| Compound | System | Functional | Remark | Enthalpy at 298 K relative to the separated reactants [kJ/mol] |
|---|---|---|---|---|
| an intermediate of the gas-phase ligand exchange WBr5 + AlH(CH3)2 → WHBr4 + Al(CH3)2Br | doublet, with both the old and the new bonds, off the path | PW6B95-D3(BJ)//ωB97X-D3(BJ) (ωB97X-V for some structures) | not checked against measurements; strong spin-orbit coupling is left out | -162.3 |
| encounter complex in the gas-phase protolytic reaction of Al(CH3)(OH)Cl with H2O yielding Al(OH)2Cl and CH4 | singlet | PW6B95-D3(BJ)//ωB97X-D3(BJ) | not checked against measurements | -85.6 |
| reactant complex of the gas-phase reaction HfCpCl3 + Si(OH)(OSiH3)3 → Hf(OH)Cl3 + Si(OSiH3)3(cyclo[CHCHCHCHCH]) | singlet; second reactant: a molecular model of a lone silanol; surface modeled: silica | PW6B95-D3(BJ)//ωB97X-D3(BJ) | not checked against measurements | -67.2 |
| reactant complex of the gas-phase protolysis Mo((CH3)3CN)2Cl2 + N2H4 → Mo((CH3)3CN)2(NH2NH)Cl + HCl | singlet | r2SCAN-D4//ωB97X-D3(BJ) | not checked against measurements | -76.8 |
| intermediate complex in the ligand exchange MoO2F2 + TiCl4 → MoO2ClF + TiCl3F in the gas phase | singlet, with both the old and the new bonds | r2SCAN-D4//ωB97X-D3(BJ) | not checked against measurements | -17.2 |
| pre-reactive complex of the abstraction Nb(CH3O)5 + OH → Nb(CH3O)4(HCHO) + H2O in the gas phase | doublet | PW6B95-D3(BJ)//ωB97X-D3(BJ) | not checked against measurements | -90.3 |
| product complex of the gas-phase silylation Pt(acac)2 + SiH2Cl2 → Pt(SiHCl2)(acac) + Hacac | singlet; Hacac: acetylacetone (enol), acac: acetylacetonate | r2SCAN-D4//ωB97X-D3(BJ) | not checked against measurements | -54.2 |
| an intermediate of the gas-phase ligand exchange Ta((CH3)3CN)(N(CH3)2)3 + SiH2Cl2 → TaH((CH3)3CN)(N(CH3)2)2 + SiHCl2N(CH3)2 | singlet, with both the old and the new bonds, off the path | ωB97M-V//ωB97X-D3(BJ) | not checked against measurements | -33.3 |
| pre-reaction complex of the gas-phase ligand exchange HfH2I2 + AlH3 → HfH3I + AlH2I | singlet | ωB97M-V//ωB97X-D3(BJ) | not checked against measurements | -174.7 |
| precursor complex for the gas-phase WBr5 + GeH2 → W(GeH2Br)Br4 insertion | doublet | ωB97M-V//ωB97X-D3(BJ) | not checked against measurements; strong spin-orbit coupling is left out | -124.4 |
| encounter complex in the gas-phase protolytic reaction of Pt(OH)Cl(CO)2 with H2O yielding Pt(OH)2(CO)2 and HCl | singlet | PW6B95-D3(BJ)//ωB97X-D3(BJ) | not checked against measurements | -28.9 |
| product complex of the gas-phase protolysis MnCp2 + HCOOH → Mn(HCOO)Cp + CpH | sextet | PW6B95-D3(BJ)//ωB97X-D3(BJ) | not checked against measurements; a ground state's spin is unsure | -67.7 |
| the reactant complex of the gas-phase abstraction Ir(EtCp)(CO)2 + H → Ir(cyclo[C(CH2CH2)CHCHCHCH])(CO)2 + H2 | doublet | PW6B95-D3(BJ)//ωB97X-D3(BJ) | not checked against measurements | -106.6 |
| reactant complex of the gas-phase ligand exchange W((CH3)3CN)2(N(CH3)2)2 + SiH2Cl2 → W((CH3)3CN)2(N(CH3)2)Cl + SiH2ClN(CH3)2 | singlet | PBE0-D3(BJ)//ωB97X-D3(BJ) | not checked against measurements | -23.1 |
| the reactant complex of the gas-phase protolysis Ti(CH3)Cl3 + CH3CH(CH3)OH → Ti(CH3CH(CH3)O)Cl3 + CH4 | singlet | ωB97M-V//ωB97X-D3(BJ) | not checked against measurements | -52.3 |
| the reactant complex of the gas-phase oxidative addition Ru(dmbd)(CO)2 + PH3 → RuH(dmbd)(PH2)(CO)2 | singlet; dmbd: 2,3-dimethylbutadiene | PBE0-D3(BJ)//ωB97X-D3(BJ) | not checked against measurements | -162.5 |
| pre-reactive complex for the oxidative addition reaction Ru(C6H6) + SiHCl3 → RuH(SiCl3)(C6H6) in the gas phase | triplet | PBE0-D3(BJ)//ωB97X-D3(BJ) (ωB97X-V for some structures) | not checked against measurements | -15.4 |
| encounter complex in the gas-phase protolytic reaction of W(NH2)Cl5 with NH3 yielding W(NH2)2Cl4 and HCl | singlet | PBE0-D3(BJ)//ωB97X-D3(BJ) | not checked against measurements | -52.5 |
| encounter complex in the gas-phase protolytic reaction of Al(CH3)2Cl with H2O2 yielding Al(CH3)(OOH)Cl and CH4 | singlet | PBE0-D3(BJ)//ωB97X-D3(BJ) | not checked against measurements | -82.6 |
| the reactant complex of the gas-phase reaction Mo(MeCp)(CO)(NO) + Si(CH3)(OSiH3)3 → Mo(Si(OSiH3)3)(MeCp)(CH3)(CO)(NO) | singlet; second reactant: a molecular model of a methyl; surface modeled: a low-k organosilicate | PW6B95-D3(BJ)//ωB97X-D3(BJ) | not checked against measurements | -171.4 |
| intermediate of the gas-phase protolysis Pt(CH3)3Cp + HI → Pt(CH3)2CpI + CH4 | singlet, whose only reacting bonds are the old Pt-C and the new H-C | ωB97M-V//ωB97X-D3(BJ) | not checked against measurements | 84.9 |
| the product complex of the gas-phase abstraction Al(CH3CH(CH3)O)(CH3)2 + O → Al(CH3CH(CH2)O)(CH3)2 + OH | triplet | r2SCAN-D4//ωB97X-D3(BJ) | not checked against measurements | -259.9 |
| an intermediate of the gas-phase ligand exchange Pt(CH3)2(cod) + SiH2Cl2 → PtH(CH3)(cod) + SiHCl2CH3 | singlet, whose only reacting bonds are the old Pt-C and the new Pt-H; cod: 1,5-cyclooctadiene | ωB97M-V//ωB97X-D3(BJ) | not checked against measurements | -26.4 |
| prereaction adduct in the vapor-phase silylation Ta(CH3)3Cl2 + Si2H6 → Ta(SiH3)(CH3)2Cl2 + SiH3CH3 | singlet | ωB97M-V//ωB97X-D3(BJ) | not checked against measurements | -9.4 |